MACE-MPA-0 (machine-learned potential) gives BaPtAlSn2 (Imm2) a lowest optical-branch frequency at the BZ center (negative for an imaginary mode) of 46.13 cm⁻¹.
PBEsol gives CsAuAlF₆ (C2, #5) a lowest optical-branch frequency at the BZ center (negative for an imaginary mode) of -25.81 cm⁻¹.
HSE06 gives Ga₂Al₂N₃As (P3m1, #156) (under 5 GPa) a lowest optical-branch frequency at the BZ center (negative for an imaginary mode) of 51.65 cm⁻¹.
r2SCAN gives Au₃Rh (Pm3̄m, #221) a lowest optical-branch frequency at the BZ center (negative for an imaginary mode) of 92.46 cm⁻¹.
r²SCAN+D4 predicts that hexagonal InGaO₃ (P6₃/mmc, #194) (+0.75% [0001]/[112̄0] shear strain) has a lowest optical-branch frequency at the BZ center (negative for an imaginary mode) of 87.22 cm⁻¹, a direction-averaged optical dielectric constant of 4.072 and a long-wavelength refractive index n_∞ averaged over polarisation directions of 2.018.
r²SCAN+D3(BJ) gives AgNCO (Cmcm, #63) a lowest optical-branch frequency at the BZ center (negative for an imaginary mode) of 21.45 cm⁻¹.
PET-MAD-S 1.6 (machine-learned potential) predicts that HfTi2Pt4P4 (I-42m) has a lowest optical-branch frequency at the BZ center (negative for an imaginary mode) of 54.28 cm⁻¹.
HSE06 predicts that MgCd₅S₄Te₂ (P1, #1) has a lowest optical-branch frequency at the BZ center (negative for an imaginary mode) of 39.45 cm⁻¹.